Computed values

crystal	symmetry	system	functional	remark	result	measured
tetragonal Mg2SnSiN4	I-42m	at 4.5 GPa	optB88-vdW	-	harmonic mean of the directional hole effective masses 1.402 m₀	-
monoclinic MgHgZn8Se6Te4	C2	-	SOGGA	-	harmonic mean of the directional hole effective masses 0.188 m₀	-
orthorhombic BaSrZr2O6	Imm2	-	AM05	doubtful	harmonic mean of the directional hole effective masses 2.387 m₀	-
monoclinic In3GaAl2Sb5P	Cm	on the lattice of In3GaAl2As5P	DFT (LDA)	-	harmonic mean of the directional hole effective masses 0.163 m₀	-
LiSc2BiO6	R3	-2.25% biaxial strain in the (0001) plane, other dimensions held	AM05	-	harmonic mean of the directional hole effective masses 1.752 m₀	-
triclinic Li2HSbS4	P1	-	DFT-HSE06	doubtful	harmonic mean of the directional hole effective masses 2.069 m₀	-
rhombohedral CsGeF3	R3c	-	DFT-r2SCAN	-	harmonic mean of the directional hole effective masses 1.295 m₀	-
rhombohedral Ag3NbS3Se	R3m	-	DFT-PBEsol	-	harmonic mean of the directional hole effective masses 0.676 m₀	-
monoclinic CaAu2GeS2Se2	C2	-	rev-vdW-DF2	-	harmonic mean of the directional hole effective masses 0.614 m₀	-
monoclinic Ag2CdSiS2Se2	C2	-0.8% biaxial strain in the (001) plane	mBJ	-	harmonic mean of the directional hole effective masses 1.257 m₀	-
cubic Cs2LiNF6	Fm-3m	at 6 GPa	DFT (LDA)	doubtful	harmonic mean of the directional hole effective masses 3.920 m₀	-
triclinic Lu2ScAuO6	P-1	-	DFT-PBEsol	-	harmonic mean of the directional hole effective masses 1.653 m₀	-
monoclinic C5H10N2Se2	C2/c	-	DFT-PBEsol	-	harmonic mean of the directional hole effective masses 2.411 m₀	-
brookite (titanium(IV) oxide)	-	-0.75% biaxial strain in the (001) plane	GFN1-xTB (tight binding)	-	harmonic mean of the directional hole effective masses 3.097 m₀; E_strained − E_unstrained 0.937 meV/atom; average of the two in-plane principal stresses (tension taken as positive) -2.100 GPa	unstrained TiO2 (anatase, I41/amd): hole mass 0.8 m_e
monoclinic YLuH2O2S2	Pm	+2.4% biaxial strain in the (001) plane	DFT-PBEsol	-	harmonic mean of the directional hole effective masses 1.066 m₀; median photon energy of the optical transitions 6.387 eV; E_strained − E_unstrained 6.880 meV/atom; average of the two in-plane principal stresses (tension taken as positive) 3.266 GPa	-
CuCNS	P63mc	-3% uniaxial strain along [11-20]	mBEEF	-	harmonic mean of the directional hole effective masses 0.965 m₀	-